Task: estimate the TM result for PtSn4-type IrSn4 (biaxially strained by -1.2% in the (010) plane) (remark: doubtful).
Answer: near-Fermi-level density of states (DOS, window half-width ≈ 0.2 eV) 0.347 states/eV per atom